We ran DFT-HSE06 on HfPdGe (F-43m) and found that its calculated smallest valence-to-conduction band separation at the same k-point is 2.02 eV. When orthorhombic CsGaSCl2 (#71) is calculated with DFT-HSE06, the cell volume per atom is 37 Å³/atom.